Calculated properties

* non-crystalline InGaZnO4 formed by cooling at 270 kelvin per picosecond, O atom (bonded to 1 In and 2 Ga; 2.91 Å from the defect) at an O vacancy holding two H (charge +2; as one H on metal and a hydroxyl; the missing O was bonded to 2 In and 2 Ga; nearest metals Ga at 1.8 Å, In at 2.0 Å, Ga at 2.4 Å, In at 2.6 Å and In at 3.7 Å): LAK on r2SCAN geometries (remark: such values missed their lab check; a learned potential made the glass) NQCC C_Q for ¹⁷O 4.73 MHz